1. Bi2O2Se (I4/mmm), (101) surface, 3.7 Å film: HSE06@PBE electron affinity 3.23 eV